PBEsol+DMFT at 600 K with a fixed double counting, paramagnetic predicts that TiTaMn2 in Fm-3m (double counting: fixed, bands: pbesol, kelvin: 600) has a DMFT-calculated electronic gap of the paramagnet of 0.0 eV, a ratio of the DMFT effective mass to the band mass of 1.31, a Sommerfeld coefficient γ per formula unit from DMFT of 10.4 mJ/(mol K²), a long-lived local magnetic moment (DMFT) of 0.23 μB and an instantaneous on-site magnetic moment m_inst (DMFT) of 1.86 μB.
PBEsol+DMFT at 600 K with a fixed double counting, paramagnetic gives Co4Ni in P63/mmc a DMFT-calculated electronic gap of the paramagnet of 0.0 eV, a ratio of the DMFT effective mass to the band mass of 2.24, a Sommerfeld coefficient γ per formula unit from DMFT of 100.0 mJ/(mol K²), a largest single-axis instantaneous local moment from dynamical mean-field theory of 1.64 μB and a largest long-lived local moment along one axis in paramagnetic DMFT of 0.88 μB.
r2SCAN+DMFT at 300 K with a fixed double counting, paramagnetic gives Sc4MgMn in F-43m (double counting: fixed, bands: r2scan, kelvin: 300) a DMFT-calculated electronic gap of the paramagnet of 0.0 eV, a largest long-lived local moment along one axis in paramagnetic DMFT of 1.09 μB and a largest single-axis instantaneous local moment from dynamical mean-field theory of 2.39 μB.
PBEsol+DMFT at 600 K with a fixed double counting, paramagnetic predicts that NiCoS4 in P21/c (double counting: fixed, bands: pbesol, kelvin: 600) has a DMFT-calculated electronic gap of the paramagnet of 0.0 eV, a ratio of the DMFT effective mass to the band mass of 2.20, a Sommerfeld coefficient γ per formula unit from DMFT of 25.9 mJ/(mol K²), a largest long-lived local moment along one axis in paramagnetic DMFT of 0.70 μB and a largest single-axis instantaneous local moment from dynamical mean-field theory of 1.49 μB.
PBEsol+DMFT at 600 K with a fixed double counting, paramagnetic predicts that LiFeRh4Al6 in P-3m1 (double counting: fixed, bands: pbesol, kelvin: 600) has a DMFT-calculated electronic gap of the paramagnet of 0.0 eV, a ratio of the DMFT effective mass to the band mass of 1.42, a Sommerfeld coefficient γ per formula unit from DMFT of 17.8 mJ/(mol K²), a largest long-lived local moment along one axis in paramagnetic DMFT of 0.58 μB and a largest single-axis instantaneous local moment from dynamical mean-field theory of 1.74 μB.
r2SCAN+DMFT at 600 K with a fixed double counting, paramagnetic gives Co2AlSi2 in P3m1 (double counting: fixed, bands: r2scan, kelvin: 600) a DMFT-calculated electronic gap of the paramagnet of 0.0 eV, a ratio of the DMFT effective mass to the band mass of 1.17, a Sommerfeld coefficient γ per formula unit from DMFT of 3.3 mJ/(mol K²), a largest long-lived local moment along one axis in paramagnetic DMFT of 0.06 μB and a largest single-axis instantaneous local moment from dynamical mean-field theory of 1.26 μB.
PBEsol+DMFT at 600 K with a fixed double counting, paramagnetic gives Mn2Sn3Si4 in I4/mmm (double counting: fixed, bands: pbesol, kelvin: 600) a DMFT-calculated electronic gap of the paramagnet of 0.0 eV, a ratio of the DMFT effective mass to the band mass of 1.31, a Sommerfeld coefficient γ per formula unit from DMFT of 11.7 mJ/(mol K²), a long-lived local magnetic moment (DMFT) of 0.38 μB and a largest single-axis instantaneous local moment from dynamical mean-field theory of 1.83 μB.
r2SCAN+DMFT at 600 K with U = 8.5 eV, paramagnetic predicts that CrTa2O7 in I-4m2 (u: 8.5, double counting: following, bands: r2scan, kelvin: 600) has a DMFT-calculated electronic gap of the paramagnet of 0.0 eV, a largest long-lived local moment along one axis in paramagnetic DMFT of 2.02 μB and a largest single-axis instantaneous local moment from dynamical mean-field theory of 2.35 μB.
r2SCAN+DMFT at 600 K with a fixed double counting, paramagnetic gives FeS in P2/c (double counting: fixed, bands: r2scan, kelvin: 600) a DMFT-calculated electronic gap of the paramagnet of 0.0 eV, a largest long-lived local moment along one axis in paramagnetic DMFT of 2.10 μB and a largest single-axis instantaneous local moment from dynamical mean-field theory of 2.59 μB. In the lab, FeS (phase not stated) shows a band gap of 0.1 eV.
r2SCAN+DMFT at 600 K with a fixed double counting, paramagnetic predicts that Zr6MnRu3Ga2O2 in Imm2 has a DMFT-calculated electronic gap of the paramagnet of 0.0 eV, an instantaneous on-site magnetic moment m_inst (DMFT) of 3.21 μB and a long-lived local magnetic moment (DMFT) of 2.86 μB.
PBEsol+DMFT at 600 K with a fixed double counting, paramagnetic gives CrSi in P213 (double counting: fixed, bands: pbesol, kelvin: 600) a DMFT-calculated electronic gap of the paramagnet of 0.0 eV, a ratio of the DMFT effective mass to the band mass of 1.80, a Sommerfeld coefficient γ per formula unit from DMFT of 11.5 mJ/(mol K²), a largest long-lived local moment along one axis in paramagnetic DMFT of 0.80 μB and a largest single-axis instantaneous local moment from dynamical mean-field theory of 2.11 μB. In the lab, CrSi (P213) shows a band gap of 0 eV (metallic, no gap).
r2SCAN+DMFT at 600 K with a fixed double counting, paramagnetic gives Ni7Ge in Fm-3m a DMFT-calculated electronic gap of the paramagnet of 0.0 eV, a largest single-axis instantaneous local moment from dynamical mean-field theory of 1.02 μB and a largest long-lived local moment along one axis in paramagnetic DMFT of 0.23 μB.